Computed values

initially bare Ag(111), after adsorbing 13.9 S per nm², reaction H2S(g) → S(surface) + H2(g), 0.86 nm² cell by RPBE//r2SCAN+rVV10 (remark: r2SCAN+rVV10 missed its lab check; a rebuilt layer, which a real surface needn't reach) => mean reaction energy (from zero up to this coverage) 0.19 eV
rhombohedral LaAlO3 [R-3c], Ca on La's site, charge -1, atom: Al with 6 O at 1.89 to 1.92 Å, 3.3 Å from the defect by r2SCAN => Bader charge of Al (ground state) 2.52 e, change in the Bader charge of Al (from the perfect crystal) 0.00 e
short-circuited TiN(111)/HfO2(001)/TiN(111) capacitor with a polar Pca2_1 film and Ti-terminated electrodes, 8 cation planes thick, rock-salt TiN strained to fit the film, abrupt single-domain model, polarization counted from cubic fluorite, with 1 O added for each outermost cation at its top interface, polarized toward the top interface, planes counted from the interface that the polarization points away from by r2SCAN+rVV10 (remark: not checked against measurements) => mean cation Bader charge in cation plane 1 2.16 e, mean cation Bader charge in cation plane 2 2.65 e, mean cation Bader charge in cation plane 3 2.65 e, mean cation Bader charge in cation plane 4 2.66 e, mean cation Bader charge in cation plane 5 2.66 e, mean cation Bader charge in cation plane 6 2.65 e
clean Si(111)-2×2 with adatoms, reaction GeH3SiH3(g) → GeH3* + SiH3* (dissociative adsorption; GeH3 goes to the Si adatom and SiH3 to the Si rest atom) at an adatom and the nearest rest atom (bare Si and bare Si), 1.54 nm² cell by r2SCAN+rVV10 => length of the new Ge-Si bond in the product 2.38 Å, length of the new Si-Si bond in the product 2.35 Å
O on B's site beside O on N's site in free-standing monolayer h-BN by rev-vdW-DF2 => most stable charge with Fermi level in mid gap 0.00 e
amorphous In-Ga-Zn oxide (In:Ga:Zn = 2:1:3), O atom (bonded to 1 In, 1 Ga and 1 Zn at 1.83 to 2.14 Å), defect-free, quenched sample 4 by r2SCAN with semicore states (remark: such values missed their lab check; a learned potential made the glass; the sign means little, as η is near 1) => quadrupole coupling C_Q of ¹⁷O 3.98 MHz
the reaction H2* → 2 H* on Ru(0001) precovered with 1.9 hfac per nm², 1.59 nm² cell, hfac: hexafluoroacetylacetonate by RPBE//rev-vdW-DF2 (remark: the clean surface's value is doubtful; the clean surface's cell may differ in width) => energy of the transition state less that on the clean surface, both relative to the gas 0.10 eV
tantalum disilicide (TaSi2) [P6_222], hydrogen interstitial defect adjacent to the tantalum vacancy by RPBE + defect scattering theory (remark: not checked against measurements) => residual resistivity in the dilute limit (averaged over directions) 64.0 μΩ cm per at.%
V_Ga near the Al2SiO5/GaN(0001) interface, GaN (0001) Ga-face against Al2SiO5, interface 1, 6.1 Å into GaN, site bonded to 4 N by TASK (remark: one site in one model; one charge is only metastable; the defect moves or rebonds away from this site; a broken-symmetry spin state; the same calculation in HSE06 missed its lab check) => transition level above valence band of GaN (+2/+1) -0.02 eV
gaseous TeH(NEtMe), name: (ethylmethylamido)hydridotellurium by binary-encounter-Bethe (BEB) theory on G0W0 levels//ωB97X-D3(BJ) (remark: not checked against measurements) => total electron-impact ionization cross section at 10 eV 0.768 Å², total electron-impact ionization cross section at 12 eV 1.81 Å², total electron-impact ionization cross section at 15 eV 3.91 Å², total electron-impact ionization cross section at 20 eV 7.85 Å², total electron-impact ionization cross section at 30 eV 13.2 Å², total electron-impact ionization cross section at 50 eV 17.0 Å²
4H-carborundum, nitrogen incorporated on the carbon sublattice adjacent to the carbon vacancy, one C(h) and one C(k) site, total magnetic moment 0 μB in charge state +1 and 1 μB in charge state 0, metastable configuration for charge +1 by r2SCAN (remark: such values missed their lab check) => relaxation energy (charge +1, from the geometry of charge 0) 0.51 eV, Huang Rhys factor (charge +1, from the geometry of charge 0) 12, effective phonon energy (charge +1, along the +1/0 configuration coordinate) 37 meV, relaxation energy (charge 0, from the geometry of charge +1) 0.57 eV, Huang Rhys factor (charge 0, from the geometry of charge +1) 12, effective phonon energy (charge 0, along the +1/0 configuration coordinate) 41 meV
Mg diffusion along the Σ5 (310)[001] symmetric tilt grain boundary in fcc Rh by RPBE (remark: the same calculation in r2SCAN missed its lab check) => migration barrier of the pair of substitutional Mg and a vacancy on Rh sites (along [1-30]) 1.31 eV, migration barrier of the Mg interstitial or interstitialcy (along [1-30]) 0.96 eV